tetragonal Ru$_{2}$Ti$_{3}$ (space group P4/mmm, #123)
functional: r2SCAN+rVV10
average volume per atom: 15 Å3/atom

Al$_{3}$Zr$_{2}$, slab model of the (110) surface, film thickness ~9 Å, {210}-oriented with respect to the parent cubic axes, Zn in place of the outermost Al
functional: DFT (LDA)
calculated E$_{g}$: 0.0 eV

monoclinic Nb$_{5}$Ni$_{9}$Ti (space group Cm, #8)
functional: PET-OMat-S (machine-learned potential)
heat of formation: -0.1 eV/atom

orthorhombic AlTi (space group Pmma, #51), (010) surface, 9.7 Å thick film
functional: DFT (r2SCAN)
electron work function: 4.0 eV

triclinic Ag$_{2}$S$_{3}$SeSnSr (space group P1, #1), In-for-Sn substitution (In$_{\mathrm{Sn}}$), site fraction 1/4
functional: r2SCAN+D3(BJ)-ATM
remark: doubtful: it includes the strain energy of another functional's geometry
energy of substitution: -0.4 eV

hexagonal MoSnTe$_{4}$ (space group P-6m2, #187), neutral Sn interstitial (Sn$_{\mathrm{i}}$), 24-atom supercell, referenced to the pure elements
functional: DFT (r2SCAN)
remark: doubtful: it includes the strain energy of another functional's geometry
E$_{form}$: 0.3 eV

rhombohedral ClO$_{3}$Tl (space group R3m, #160), neutral Tl monovacancy (V$_{\mathrm{Tl}}$), 35-atom supercell, referenced to the pure elements
functional: SevenNet-0 (machine-learned potential)
remark: doubtful: it relaxed to a cell whose proportions differ from the given one's by over 8%
E$_{form}$: 1.9 eV

NiAs-type BaO (space group P63/mmc), (11-20) surface, 7.5 Å film
functional: HSEsol
remark: doubtful: it includes the strain energy of another functional's geometry
surface energy σ: 0.5 J/m^2

orthorhombic Cd$_{2}$MgS$_{5}$Zn$_{2}$ (space group Imm2, #44), (100) surface, 7.9 Å thick film
functional: DFT (r2SCAN)
electron affinity χ: 3.8 eV

tetragonal Pd$_{2}$Pt$_{3}$ (space group I4/mmm, #139), (110) surface, 3.9 Å thick film
functional: HSEsol
electron work function: 5.7 eV

trigonal Al$_{2}$NiTi (space group P3m1, #156), (11-20) surface, 7.0 Å thick film
functional: HISS
calculated E$_{g}$: 0.0 eV

trigonal La$_{2}$O$_{3}$Y (space group P-3m1, #164), neutral La monovacancy (V$_{\mathrm{La}}$), supercell size: 24 atoms
functional: vdW-DF-cx
density of states N(E) averaged over approximately E$_{F}$ ± 0.4 eV: 0.374 states/eV per atom

monoclinic Al$_{4}$GaP$_{2}$Sb$_{3}$ (space group Cm, #8)
functional: hybrid DFT (HSE06)
calculated E$_{g}$: 1.4 eV

SrAu2Al2, (100) film, about 9 Å thick (on the ordered crystal's own axes), with In for the outermost Al
functional: DFT (PBEsol)
electron work function: 4.0 eV

tetragonal AgPdZr (space group I4mm, #107), (110) surface, 12.3 Å thick film
functional: rev-vdW-DF2
remark: doubtful: it includes the strain energy of another functional's geometry
surface energy σ: 1.6 J/m^2

hexagonal Ni$_{5}$Sc (space group P6/mmm, #191), Al-for-Ni substitution (Al$_{\mathrm{Ni}}$) (6-fold site), with 6.67% aluminum
functional: PBEsol+DMFT
largest long-lived d-shell local moment in the paramagnetic state: 0.153 μ_B
maximum equal-time d-shell moment: 1.022 μ_B